DFT results

the reaction NiCp(NO)* + H* → Ni(NO)* + CpH* on Ni/Si-terminated NiSi(010) (axes b < a < c) by optB88-vdW//rev-vdW-DF2 (remark: this method puts whole depositions too far uphill) -> reaction energy for separately adsorbed reactants and products -0.40 eV
Ge(100)-(2×1), with one OH and one H on each dimer, and every OH on the same side of the row, N atom (in C6H18N3Ti; bonded to 2 C and Ti; accepting an H bond from O; one of 3 alike) of the adsorbed product of the step O-H* + Ti(NMe2)4 → O-Ti(NMe2)3* + HNMe2, coverage 0.78 per nm² by r²SCAN on r²SCAN+rVV10 geometries (remark: the product may have lower forms) -> Bader charge on N in the ground state -1.27 e, Bader charge of N with the core hole (hole charge included) -1.20 e, adsorbate Bader electron gain in the core-hole state (overstates charge transfer) 0.18, full span of initial-state N 1s XPS shifts within the set of like atoms (highest − lowest) 0.06 eV
TS-1 of Si-Si bond breaking by water in the silicon model cluster SiF3-Si(OH)3 in aqueous solution, 3 further explicit waters, in pure water, associative path; at this point: Si-O forms and 2 H transfers by B3LYP-D4/C-PCM -> silicon–silicon separation along the bond to the leaving group 2.362 angstrom, imaginary frequency (absolute value) 455 cm^-1, r(Si–O, forming) 1.780 angstrom, entering group–reaction centre–leaving group angle 89 °
3C-SiC (F-43m), Co-on-Si substitution (CoSi), 3C polytype, charge -2, spin 3/2, about Td symmetry, nucleus: C with 3 Si at 1.82 Å and 1 Co at 2.02 Å, 2.02 Å from the atom with the most spin, mean of 4 alike by HSE06 hybrid DFT -> carbon-13 contact hyperfine coupling -1.52 MHz, b(¹³C) (where A∥ = a + 2b) 1.92 MHz, integrated spin magnetization in the atom's Voronoi volume 0.050 electrons, site-projected net spin of p character (PAW sphere) 0.014 electrons
W-doped InGaZnO4 (R3m, 6.25% of Zn sites, 7.7×10²⁰ cm⁻³), Ga and Zn on distinct layers, neutral supercell dopants, host r2SCAN lattice constants, 3m site symmetry, SOC neglected by TASK on r²SCAN geometries (remark: not checked against measurements; one dopant per cell can't show mixed charge states) -> n/ND 2
GaSb (F-43m), recoiling Sb atom, bonded to 4 Ga, 144-atom cell at 0 K, kicked along [1 0.08 0.09], 55° from pointing at a bonded neighbour, on a line that passes 1.6 Å from the Ga atom 4.8 Å ahead, one trajectory after a recoil of 13.1 eV by r²SCAN molecular dynamics -> recoil atom kinetic energy after 866.12 fs 0.08 eV, recoil atom kinetic energy after 1293.57 fs 0.17 eV, recoil atom kinetic energy after 1938.57 fs 0.04 eV
a bilayer of PtSSe (Se-Pt-S from the bottom) on HfS2 with its upper layer shifted 7/12 of the cell's long diagonal from AbC CaB stacking, sites lettered from the bottom, anions in capitals, strained to a common lattice, AbC AbC is at 1/3 by r²SCAN+rVV10 (remark: not checked against measurements) -> total energy relative to the AbC AbC-stacked bilayer 16.89 meV per unit cell, vertical distance between the nearest atomic planes of adjacent layers 3.217 angstrom, electrostatic potential step Δφ across the slab (vacuum above minus below) -703.4 mV
2H-WSe2 (P63/mmc) with Re on 3.12% of the W sites (5.0×10²⁰ cm⁻³), bulk layered crystal, periodic array of neutral dopants, at the undoped r2SCAN+rVV10 lattice, site symmetry mm2, no spin-orbit coupling by LAK on r²SCAN+rVV10 geometries (remark: not checked against measurements; another form is close in energy, and other methods may prefer it; other states lie between the host-like edges) -> calculated dopant-induced band-gap change ΔEg between host-derived band edges 0.027 eV
amorphous SiO2 surface with an OH density of 4.1 nm⁻², reaction O-H* + O-NbCl4* → (O)2NbCl3* + HCl (later ligand exchange; following O-H* + NbCl5 → O-NbCl4* + HCl; the grafted Nb is bonded to one O and one OH of the surface), 1.45 nm² supercell by r²SCAN+rVV10 (remark: not checked against measurements; one patch of a glass that a learned potential made) -> energy change of reaction, final state = separated products 0.89 eV, ΔEr at the best site identified, products at infinite separation 0.72 eV, reaction energy to the adsorbed products, before desorption 0.45 eV, E_des of the gaseous product 0.44 eV
Si3Ge (P-4m2) with Tl on 2.08% of the Si sites (7.5×10²⁰ cm⁻³), ordered alloy, periodic array of neutral dopants, site beside 2 Si and 2 Ge, at the undoped r2SCAN lattice, site symmetry mm2, no spin-orbit coupling by r2SCAN meta-GGA (remark: not checked against measurements; another form is close in energy, and other methods may prefer it) -> Γ→Z conduction valley energy at fraction 0.33 relative to the conduction band edge (undoped host) 0.189 eV, change upon doping in the energy offset from the CBM of the conduction valley at fractional position 0.33 on the path from Γ to Z 0.001 eV
Cl-transfer step Al(CH3CH(CH2)CH3)2* + CuCl* → Al(CH3CH(CH2)CH3)2Cl* + Cu* on Al/Cu-terminated η2-CuAl(001) (b < c < a axis setting) by r²SCAN+rVV10//rev-vdW-DF2 (remark: the same calculation in rev-vdW-DF2 missed its lab check) -> barrier height from the separately adsorbed reactants 0.33 eV
adsorbed cyclo-CH(SiCl3)CHCHCHCH on the Si-terminated (210) surface of HfSi (indexed with b < c < a) by r²SCAN+rVV10//rev-vdW-DF2 (remark: the same calculation in rev-vdW-DF2 missed its lab check on binding energies) -> free energy of adsorption with harmonic vibrational contributions at 200 °C and 10 Pa 0.14 eV, free energy of adsorption with harmonic vibrational contributions at 300 °C and 10 Pa 0.41 eV, free energy of adsorption with harmonic vibrational contributions at 400 °C and 10 Pa 0.69 eV
a-InGaZnO4 (6.9 OH/nm²), band of the symmetric N-C stretch of CH2 bonded to C and N (mixed with the N-Si stretch of SiH2 bonded to N and O; rock of CH3 bonded to C; the lower in wavenumber of 2 such; one mode per cell) at the reacting site before the step O-H* + O-SiH2(NEt2)* → (O)2SiH2* + HNEt2 (earlier: SiH2(NEt2)2 binds at O-H and loses NEt2 as HNEt2), 1.2 nm² surface cell by DFT (PBEsol) (remark: not checked against measurements; one small patch, and a learned potential made the glass) -> infrared intensity I⊥ (per cell, field perpendicular to the surface plane) 0.0 km/mol
an extra Br atom in amorphous MoN, in one cell, at the most stable site, with nearby atoms Mo 2.49, Mo 2.54, Mo 2.57, N 2.64, Mo 2.81, N 2.83, N 2.83, N 2.86 Å away, without zero-point energy by RPBE on rescaled r²SCAN geometries (remark: not checked against measurements; the glass itself settled at a site, which makes this unsure; a most stable site has a host atom moved to another place, and a lower one may have been missed; a learned potential made the glass) -> solution energy E_sol at the lowest-energy site (per atom, referenced to Br2 gas) 0.89 eV
cyclo[CH2CH2CHCHCH](ad) → HCp(ad) + H(ad) on NiAl(100) (Al-terminated) by r²SCAN+rVV10//rev-vdW-DF2 (remark: not checked against measurements) -> reaction energy for separately adsorbed reactants and products -0.35 eV
reaction Ru(PhEt)(chd)* → Ru(chd)* + PhEt* on Ru(10-11), PhEt: ethylbenzene, chd: 1,3-cyclohexadiene by harmonic transition-state theory on optB88-vdW//rev-vdW-DF2 (remark: the same calculation in rev-vdW-DF2 missed its lab check on barriers; an adsorbate's ring lies on the surface, and has nearly left its metal; the path may rise further; only an estimate, as no saddle converged) -> log10 of the reverse rate coefficient in s⁻¹ per surface site at 300 °C, for unit coverages of the reacting species -20.3